Simulation summary

Be1 S1 (space group P-3m1) ((0001) in-plane biaxial strain of -1%) was studied in r2SCAN+D3(BJ), where its lowest zone-centre optic mode frequency (negative when imaginary) equals 172.7 cm⁻¹.